## C adsorbed on Pd(100), 1.6 C atoms/nm², most stable site
r2SCAN+rVV10 on rescaled rev-vdW-DF2 geometries results
remark: the same calculation in rev-vdW-DF2 missed its lab check on pure metals
reaction energy ΔE for CH4(g) + * → C* + 2 H2(g) (negative if exothermic): 0.84 eV

## AlMe2Cl adsorbed on hydroxylated monoclinic ZrO2(-111), with 4.5 bridging OH per nm², coverage 0.75 per nm², intact
ωB97M-V//r2SCAN+rVV10 results
remark: not checked against measurements; partly dissociated, with a bond stretched by over 18%; a bond of the surface opens
adsorption energy referenced to half a gas-phase [AlMe2Cl]2 molecule: -2.24 eV

## one H2 molecule on free-standing graphene with a six-atom hole (one ring)
r2SCAN+rVV10 results
remark: r2SCAN+rVV10 missed its lab check on the few such cases measured; the molecule can also react with the sheet
E(physisorbed system) − E(clean surface) − E(free adsorbate): -0.045 eV

## AlCl3 adsorbed on α-quartz SiO2(10-10) with 7.6 vicinal silanols per nm², coverage 0.76 per nm², intact
RPBE-D3//r2SCAN+rVV10 results
remark: the same calculation in r2SCAN+rVV10 missed its lab check
Ead referenced to 0.5 Al2Cl6: -0.85 eV

## TMA adsorbed on Cl-terminated Ge(111) with one Cl per outermost Ge atom, coverage 0.80 per nm², intact
ωB97M-V//r2SCAN+rVV10 results
remark: not checked against measurements
E_ads (vs. ½ Al2Me6): 0.08 eV

## atomic N on the Rh(111) surface, 1.8 N atoms/nm², most stable site
RPBE on rescaled rev-vdW-DF2 geometries results
remark: the same calculation in rev-vdW-DF2 missed its lab check on pure metals
ΔE_N = E(N*) + (3/2) E(H2, gas) − E(*) − E(NH3, gas): 0.68 eV

## atomic B on the Ta(110) surface, 1.6 B atoms/nm², most stable site
BEEF-vdW on rescaled rev-vdW-DF2 geometries results
remark: the same calculation in rev-vdW-DF2 missed its lab check on pure metals
ΔE_B = E(B*) + (3/2) E(H2, gas) − E(*) − E(BH3, gas): -0.97 eV

## one H2 molecule on free-standing monolayer h-BN with a ten-atom hole (two fused rings) whose 8 rim atoms each carry one H, the relaxed defect's two sides differ, and one is called the upper
HSE06-D3(BJ) on r2SCAN+rVV10 geometries results
remark: r2SCAN+rVV10 missed its lab check on the few such cases measured
adsorption energy (in its physisorption well on the upper side, negative if bound): -0.063 eV

## H adsorbed on Ir(111), 1.7 H atoms/nm², most stable site
rev-vdW-DF2 results
remark: this method missed its lab check on pure metals
ΔE_ads for ½ H2(g) + * → H* (negative if exothermic): -0.48 eV

## system of one He atom and a single unsupported 1H-WS2 sheet without defects
rev-vdW-DF2 on r2SCAN+rVV10 geometries results
remark: r2SCAN+rVV10 missed its lab check on the few such cases measured
E(physisorbed system) − E(clean surface) − E(free adsorbate): -0.024 eV
adsorption energy in the well inside the pore (vs. free gas, negative if bound): 5.73 eV

## AlCl3 adsorbed on the clean anatase TiO2(001) surface, coverage 0.78 per nm², intact
RPBE-D3//r2SCAN+rVV10 results
remark: not checked against measurements; partly dissociated, with a bond stretched by over 18%; the real surface's reconstruction is left out; a bond of the surface opens
Ead referenced to 0.5 Al2Cl6: -3.13 eV

## AlCl3 adsorbed on bare monoclinic HfO2(-111), coverage 0.76 per nm², intact
RPBE-D3//r2SCAN+rVV10 results
remark: not checked against measurements
Ead referenced to 0.5 Al2Cl6: -2.36 eV

## AlMe2Cl adsorbed on 4H-SiC(0001), with one OH on each top Si atom, coverage 1.02 per nm², intact
r2SCAN+rVV10 results
remark: not checked against measurements; an idealized termination
adsorption energy referenced to half a gas-phase [AlMe2Cl]2 molecule: -0.31 eV

## AlMe3 adsorbed on Pt(111), with a quarter layer of O in fcc hollows (2×2), coverage 0.94 per nm², intact
vdW-DF2 results
remark: not checked against measurements; at best metastable, as a reacted form is lower in r2SCAN+rVV10
E_ads (vs. ½ Al2Me6): -0.36 eV

## atomic Cl on the Si-terminated C54-TiSi2(111) surface, axes a < b < c, 1.5 Cl atoms/nm², most stable site
BEEF-vdW on rescaled rev-vdW-DF2 geometries results
remark: the same calculation in rev-vdW-DF2 missed its lab check on pure metals; the clean surface is partly reconstructed
adsorption energy (Cl taken from gaseous HCl minus ½ H2, negative if exothermic): -0.89 eV

## atomic C on the Ru/Si-terminated CsCl-type RuSi(110) surface, 1.4 C atoms/nm², most stable site
RPBE on rescaled rev-vdW-DF2 geometries results
remark: the same calculation in rev-vdW-DF2 missed its lab check on pure metals
reaction energy ΔE for CH4(g) + * → C* + 2 H2(g) (negative if exothermic): 2.68 eV

## AlMe3 adsorbed on β-Si3N4(0001) with 6.0 Cl and 6.0 NH per nm², coverage 0.67 per nm², intact
HSE06-D3//r2SCAN+rVV10 results
remark: not checked against measurements; at best metastable, as a reacted form is lower in r2SCAN+rVV10
E_ads (vs. ½ Al2Me6): 0.07 eV

## clean (11-20) surface of GaN, reaction GaH(g) → GaH* (adsorption of a growth species), 1.14 nm² cell
RPBE//r2SCAN+rVV10 results
remark: not checked against measurements
adsorption energy (negative if bound): -1.82 eV

## AlMe3 adsorbed on Si(100)-(2×1), with one OH and one H on each dimer, and every OH on the same side of the row, coverage 0.85 per nm², intact
rev-vdW-DF2//r2SCAN+rVV10 results
remark: not checked against measurements; at best metastable, as a reacted form is lower in r2SCAN+rVV10
E_ads (vs. ½ Al2Me6): -0.71 eV

## one HF molecule on free-standing monolayer 1H-MoS2 with one S vacancy in the upper face
RPBE-D3(0) on r2SCAN+rVV10 geometries results
remark: r2SCAN+rVV10 missed its lab check on the few such cases measured
adsorption energy (in its physisorption well on the upper side, negative if bound): -0.239 eV

## one He atom on free-standing pristine monolayer 1H-TaS2
RPBE-D3(0) on rev-vdW-DF2 geometries results
remark: r2SCAN+rVV10 missed its lab check on the few such cases measured
E(physisorbed system) − E(clean surface) − E(free adsorbate): -0.030 eV
adsorption energy in the well inside the pore (vs. free gas, negative if bound): 2.59 eV

## adsorbed Cl atom on NiAl(110) with mixed Al–Ni termination, 1.4 Cl atoms/nm², most stable site
r2SCAN+rVV10 on rescaled rev-vdW-DF2 geometries results
remark: the same calculation in rev-vdW-DF2 missed its lab check on pure metals
adsorption energy (Cl taken from gaseous HCl minus ½ H2, negative if exothermic): -1.14 eV

## Al(CH3)3 on a clean In0.5Ga0.5As(110) slab, coverage 0.69 per nm², intact
HSE06-D3//r2SCAN+rVV10 results
remark: the same calculation in r2SCAN+rVV10 missed its lab check; the alloy is an ordered stand-in
E_ads (vs. ½ Al2Me6): -0.94 eV

## atomic oxygen adsorbed on the aluminum-terminated (110) surface of Al3Ta, 1.4 O atoms/nm², most stable site
BEEF-vdW on rescaled rev-vdW-DF2 geometries results
remark: the same calculation in rev-vdW-DF2 missed its lab check on pure metals
binding energy of O on the surface with respect to gaseous H2O − H2 (negative when exothermic): -1.53 eV